Calculated properties

Within LDA, TiNbSi4 (C2/m, #12) (biaxially strained by +0.75% in the (001) plane) is found to have an average volume per atom of 14.2 Å³/atom.
Within PBEsol, NbTaAl2O8 (Cm, #8) (-3% axial strain in the [010] direction) is found to have an average volume per atom of 11.6 Å³/atom.
Within PBEsol, Ta2O5 (Cmmm, #65) (ε_biax = +1.6% in the (001) plane, all other strains zero) (remark: without LO-TO splitting) is found to have a maximum zone-center phonon frequency (no LO-TO splitting) of 779 cm^-1.
Al2GaAs3 (I-4m2, #119) was studied in HSE06@PBE, where its calculated lowest direct band-gap energy E_dir equals 1.806 eV.
Within LDA, an ultrathin sheet of ZrTe2 is found to have a WF of 5.12 eV.
AlGaCu (F-43m, #216) was studied in PBE, where its incompressibility equals 86 GPa.
Within Stillinger-Weber (force field), Cd4S2TeSe (P1, #1) is found to have an average volume per atom of 27.6 Å³/atom.
Within MACE-MPA-0 (machine-learned potential), Sr4Al2PN (Amm2) is found to have a formation enthalpy of -0.41 eV atom⁻¹.
rhombohedral AlBiO3 was studied in PBEsol, where its formation enthalpy equals -2.16 eV atom⁻¹.
Within PBEsol, rutile VO2 (P42/mnm) (+1.6% biaxial strain in the (001) plane) is found to have a near-Fermi-level density of states (DOS, window half-width ≈ 0.2 eV) of 0.542 states/eV per atom, a largest atomic spin magnetic moment of 0.986 μB and a ⟨σ∥⟩ (tension positive) of 6.753 GPa.
Within PBE, PbGe7 (P3m1) is found to have an average volume per atom of 26.1 Å³/atom.
Within SevenNet-l3i5 (machine-learned potential), Pb2YNaO6 (P4/mmm, #123) is found to have a shear modulus (VRH average) of 43.30 GPa, a polycrystalline Young's modulus (Hill) of 115.3 GPa, an elastic stiffness coefficient c11 of 202.0 GPa, an elastic stiffness coefficient c12 of 65.17 GPa, an elastic stiffness coefficient c13 of 72.16 GPa and an elastic stiffness coefficient c33 of 203.1 GPa.